1T-tantalum carbosulfide, 2D form, 2-layer by LDA -> density of electronic states g(E) within roughly 0.2 eV on either side of the Fermi level 0.285 states/eV per atom
tetragonal CsO2 (space group I4/mmm), (001) surface, 14.3 Å film by rev-vdW-DF2 -> density of electronic states g(E) within roughly 0.2 eV on either side of the Fermi level 2.359 states/eV per atom